cubic KO3Ta by r²SCAN+SOC → spin splitting of the valence band 0.00 meV, valence-band spin-splitting coefficient α 0.00 eV Å, split-off gap in the conduction band 0.44 eV, spin splitting of the conduction band 0.00 meV, CB spin-splitting coefficient α 0.00 eV Å
AlAuSe2 [I-42m, no. 121] by r²SCAN+SOC → spin splitting of the valence band 110 meV, spin splitting of the conduction band 170 meV, CB spin-splitting coefficient α 0.83 eV Å
BrF2Y [R-3m, no. 166] by r²SCAN+SOC → spin splitting of the valence band 0.00 meV, valence-band spin-splitting coefficient α 0.00 eV Å, spin splitting of the conduction band 0.00 meV, CB spin-splitting coefficient α 0.00 eV Å
AsK3S3 [P2_13, no. 198] by r²SCAN+SOC → spin splitting of the valence band 6 meV, spin splitting of the conduction band 10 meV
Be2CaH8Mg [P-3, no. 147] by r²SCAN+SOC → spin splitting of the valence band 0.00 meV, valence-band spin-splitting coefficient α 0.00 eV Å, spin splitting of the conduction band 0.00 meV, CB spin-splitting coefficient α 0.00 eV Å
CeHfO8Ti2 [I-4, no. 82] by r²SCAN+SOC → spin splitting of the valence band 57 meV, spin splitting of the conduction band 35 meV
Al2Au2S3Se [C2, no. 5] by r²SCAN+SOC → spin splitting of the valence band 29 meV, valence-band spin-splitting coefficient α 0.57 eV Å, spin splitting of the conduction band 72 meV
Sc2Se6SnTl2 [C2/m, no. 12] by r²SCAN+SOC → spin splitting of the valence band 0.00 meV, valence-band spin-splitting coefficient α 0.00 eV Å, spin splitting of the conduction band 0.00 meV, CB spin-splitting coefficient α 0.00 eV Å
C24H23BrO3 [P1] by r²SCAN+SOC → spin splitting of the valence band 0.00 meV, spin splitting of the conduction band 0.00 meV
Cl6Cs2SbTl [Fm-3m, no. 225] by r²SCAN+SOC → spin splitting of the valence band 0.00 meV, valence-band spin-splitting coefficient α 0.00 eV Å, split-off gap in the conduction band 0.86 eV, spin splitting of the conduction band 0.00 meV, CB spin-splitting coefficient α 0.00 eV Å
C8H8BrNO4S [P-1, no. 2] by r²SCAN+SOC → spin splitting of the valence band 0.00 meV, valence-band spin-splitting coefficient α 0.00 eV Å, spin splitting of the conduction band 0.00 meV, CB spin-splitting coefficient α 0.00 eV Å
Na2CO3 [C2/m] by r²SCAN+SOC → spin splitting of the valence band 0.00 meV, valence-band spin-splitting coefficient α 0.00 eV Å, spin splitting of the conduction band 0.00 meV, CB spin-splitting coefficient α 0.00 eV Å
AlBr6Cs2Na [P-3m1, no. 164] by r²SCAN+SOC → spin splitting of the valence band 0.00 meV, valence-band spin-splitting coefficient α 0.00 eV Å, spin splitting of the conduction band 0.00 meV, CB spin-splitting coefficient α 0.00 eV Å
C34H30N4S2 [P-1, no. 2] by r²SCAN+SOC → spin splitting of the valence band 0.00 meV, valence-band spin-splitting coefficient α 0.00 eV Å, spin splitting of the conduction band 0.00 meV, CB spin-splitting coefficient α 0.00 eV Å
Ba9Ge4O [I4/m, no. 87] by r²SCAN+SOC → spin splitting of the valence band 0.00 meV, valence-band spin-splitting coefficient α 0.00 eV Å, spin splitting of the conduction band 0.00 meV, CB spin-splitting coefficient α 0.00 eV Å
AtBr3K4 [Cmmm, no. 65] by r²SCAN+SOC → spin splitting of the valence band 0.00 meV, valence-band spin-splitting coefficient α 0.00 eV Å, spin splitting of the conduction band 0.00 meV, CB spin-splitting coefficient α 0.00 eV Å